First-principles data

compound & space group & theory & result \\
\hline
AlTi₄Si₂N₈ & R3̄m & r²SCAN & intermediate principal plasma energy normalized to the largest 1; solar absorptivity of a planar surface 57 %; daylight transmittance at a film thickness of 200 nm 0.00 %; plasmonic figure of merit −ε′/ε″ at 555 nm 0.00; reflectivity R(λ = 555 nm) 32 %; absolute reflectance anisotropy between polarizations at 555 nm 20 points \\
Zr₂Ti₂Mo & R3̄m & r²SCAN & intermediate principal plasma energy normalized to the largest 1; solar absorptivity of a planar surface 39 %; daylight transmittance at a film thickness of 10 nm 16 %; plasmonic figure of merit −ε′/ε″ at 633 nm 0.00; reflectivity R(λ = 633 nm) 61 %; absolute reflectance anisotropy between polarizations at 633 nm 7 points \\
Li₂PdSn & F4̄3m & r2SCAN+rVV10 & intermediate principal plasma energy normalized to the largest 1; solar absorptivity of a planar surface 19 %; daylight transmittance at a film thickness of 10 nm 72 %; plasmonic figure of merit −ε′/ε″ at 633 nm 5.80; reflectivity R(λ = 633 nm) 91 %; absolute reflectance anisotropy between polarizations at 633 nm 0 points \\
Li₃CuS₈ & Pc & r²SCAN & intermediate principal plasma energy normalized to the largest 0.95; solar absorptivity of a planar surface 72 %; daylight transmittance at a film thickness of 10 nm 78 %; plasmonic figure of merit −ε′/ε″ at 633 nm 0.00; reflectivity R(λ = 633 nm) 13 %; absolute reflectance anisotropy between polarizations at 633 nm 2 points \\
Cu₁₄ZnSi₄ & I4̄2d & r²SCAN & intermediate principal plasma energy normalized to the largest 0.99; solar absorptivity of a planar surface 34 %; daylight transmittance at a film thickness of 10 nm 23 %; plasmonic figure of merit −ε′/ε″ at 633 nm 0.27; reflectivity R(λ = 633 nm) 59 %; absolute reflectance anisotropy between polarizations at 633 nm 0 points \\
distorted rutile MoO₂ & - & r²SCAN & intermediate principal plasma energy normalized to the largest 0.93; solar absorptivity of a planar surface 58 %; daylight transmittance at a film thickness of 200 nm 2 %; plasmonic figure of merit −ε′/ε″ at 555 nm 0.00; reflectivity R(λ = 555 nm) 19 %; absolute reflectance anisotropy between polarizations at 555 nm 7 points \\
SnWO₄ & P2₁/c & r²SCAN & intermediate principal plasma energy normalized to the largest 0.90; solar absorptivity of a planar surface 75 %; daylight transmittance at a film thickness of 200 nm 1 %; plasmonic figure of merit −ε′/ε″ at 555 nm 0.00; reflectivity R(λ = 555 nm) 20 %; absolute reflectance anisotropy between polarizations at 555 nm 26 points \\
Li2InAl & R-3m & r²SCAN & intermediate principal plasma energy normalized to the largest 0.90; solar absorptivity of a planar surface 41 %; daylight transmittance at a film thickness of 10 nm 10 %; plasmonic figure of merit −ε′/ε″ at 250 nm 2.53; reflectivity R(λ = 250 nm) 79 %; absolute reflectance anisotropy between polarizations at 250 nm 0 points \\
Co₃GeSi₅ & P3̄m1 & r²SCAN & intermediate principal plasma energy normalized to the largest 1; solar absorptivity of a planar surface 43 %; daylight transmittance at a film thickness of 10 nm 53 %; plasmonic figure of merit −ε′/ε″ at 555 nm 0.00; reflectivity R(λ = 555 nm) 28 %; absolute reflectance anisotropy between polarizations at 555 nm 0 points \\
CaMgAu₄ & F4̄3m & r²SCAN & intermediate principal plasma energy normalized to the largest 1; solar absorptivity of a planar surface 30 %; daylight transmittance at a film thickness of 10 nm 34 %; plasmonic figure of merit −ε′/ε″ at 633 nm 0.71; reflectivity R(λ = 633 nm) 63 %; absolute reflectance anisotropy between polarizations at 633 nm 0 points \\
In₄BiTe₂ & I4₁/amd & r2SCAN+rVV10 & intermediate principal plasma energy normalized to the largest 1; solar absorptivity of a planar surface 41 %; daylight transmittance at a film thickness of 200 nm 0.00 %; plasmonic figure of merit −ε′/ε″ at 555 nm 0.11; reflectivity R(λ = 555 nm) 57 %; absolute reflectance anisotropy between polarizations at 555 nm 5 points \\
Ir₃Ga₃Ge₄ & Im3̄m & r²SCAN & intermediate principal plasma energy normalized to the largest 1; solar absorptivity of a planar surface 48 %; daylight transmittance at a film thickness of 10 nm 45 %; plasmonic figure of merit −ε′/ε″ at 633 nm 0.17; reflectivity R(λ = 633 nm) 46 %; absolute reflectance anisotropy between polarizations at 633 nm 0 points \\